| crystal | space group | method | remark | result |
|---|---|---|---|---|
| In<sub>3</sub>SbS<sub>3</sub> | R3c | r2SCAN+D4 | doubtful: it includes the strain energy of another functional's geometry | formation energy from the elements -0.54 eV atom⁻¹ |
| PdCoSi | P-62m | PBEsol | - | calculated density 8.755 g cm⁻³; average nearest-neighbor distance ⟨d<sub>NN</sub>⟩ 2.327 Å; unit-cell parameter a 5.951 Å; c 3.588 Å; average distance from the Co site to its 4 nearest neighbors 2.302 Å |